Simulation summary

- NaSbSe₂ (Fd3̄m): r²SCAN+rVV10 net magnetization 0.00 μB per atom
- SnNaKSi₃As₆ (C2/c), temperature: 300: Boltzmann equation in r²SCAN average κL at room temperature (BTE, r2SCAN) 0.66 W/mK, r2SCAN BTE phonon thermal conductivity κph in the direction of poorest heat conduction at room temperature 0.37 W/mK, ratio of largest to smallest principal lattice thermal conductivity at room temperature from the phonon Boltzmann equation at the r²SCAN level 2.21, mode-averaged phonon linewidth normalized by frequency at room temperature with the r2SCAN meta-GGA 3.6 %, proportion of the phonon thermal conductivity due to interband tunnelling at room temperature in r2SCAN 36 %
- AlBe₂LiS₄ (Pmn2₁): r2SCAN shear modulus μ 41 GPa, Young modulus 103 GPa
- NiZrB₂O₆ (R3̄), temperature: 300: Boltzmann equation in r²SCAN+U (remark: without scattering by spins) average lattice thermal conductivity at room temperature (r2SCAN+U) 9.00 W/mK, lowest directional κL at room temperature (r2SCAN+U, phonon BTE) 8.05 W/mK, ratio of κph along the most conductive direction to that along the least conductive (300 K, Boltzmann equation, r²SCAN+U) 1.17
- InCsSe₂ (C2/c), temperature: 300, mass of: Cs, mass: 23.0: Boltzmann equation in r²SCAN+rVV10, with Cs's mass set to 23 orientation-averaged phonon thermal conductivity at room temperature from the Boltzmann transport equation using r²SCAN and a modified mass for one element 0.43 W/mK, maximum directional κL at room temperature from the r2SCAN phonon Boltzmann transport equation with one element's mass modified 0.52 W/mK, lowest directional κL at room temperature (r2SCAN, phonon BTE, mass of one element altered) 0.25 W/mK, ratio of maximum to minimum directional lattice thermal conductivity at room temperature from the Boltzmann transport equation with r2SCAN and an altered atomic mass for one element 2.11, direction-averaged κL at room temperature without isotope scattering (r2SCAN phonon BTE, modified atomic mass for one element) 0.43 W/mK, r²SCAN BTE mode-averaged phonon linewidth normalized by frequency at room temperature with mass substitution on one element 7.17 %
- YTe₂ (C2/m): r2SCAN formation energy -1.36 eV atom⁻¹
- ordered Cd₀.₅Zn₀.₅O(101̄1) slab (P3m1): r2SCAN (remark: may be polar) surface energy γ 0.77 J m-2
- PdCuO₂ (P4₂/mmc): r²SCAN+U net magnetization 0.00 μB per atom